Computed values

Calculations on neodymium cuprate (I4/mmm) with DFT-HSE06 (remark: doubtful) yield a magnetization M of 0.71 μ_B/atom.